First-principles data

According to GGA-PBEsol, B2 MoW (Pm-3m) (remark: without LO-TO splitting) has a highest zone-center phonon frequency of 188 cm-1.
At the HSEsol level, Ta3TiC2Pb2 (P3m1) (remark: without LO-TO splitting) shows a highest zone-center phonon frequency of 687 cm-1.
At the HSE level, GaZnAg6 (P4/mmm) (remark: without LO-TO splitting) shows a highest zone-center phonon frequency of 159 cm-1.
According to SevenNet-0 (machine-learned potential), Ru4FeZr (F-43m) (remark: without LO-TO splitting) has a highest zone-center phonon frequency of 397 cm-1.